Formula, Case, Method, Remark, ⁷¹Ga NMR quadrupolar coupling parameter C_Q [MHz], Asymmetry ηQ of the quadrupole coupling tensor
amorphous InGaO_x (In/Ga = 1/2), "Ga atom (neighbours O at 1.84, 1.88, 1.95 and 1.97 Å; H at 1.80 Å; nearest metal Ga at 2.76 Å; 1.8 Å from the defect) at interstitial H (charge -1; as H on metal; nearest metals Ga at 1.8 Å, In at 2.0 Å, In at 2.1 Å, Ga at 3.0 Å and Ga at 3.6 Å)", DFT (r2SCAN), such values missed their lab check; a learned potential made the glass; usually not the lowest form at this charge, -18.1, 0.41
amorphous form of InGaZnO₄, "Ga atom (bonded to 4 O; 2.94 Å from the defect) at an O vacancy holding one H (charge -1; as H on metal; the missing O was bonded to 1 In, 1 Ga and 1 Zn; nearest metals Zn at 1.7 Å, In at 1.9 Å, Ga at 2.3 Å, Ga at 2.6 Å and Ga at 3.1 Å)", DFT (r2SCAN), "such values missed their lab check; a learned potential made the glass; it may ionize in a larger cell; metals trap two of the electrons, and in HSE06 such forms are almost never as stable as charge +1", -13.4, 0.76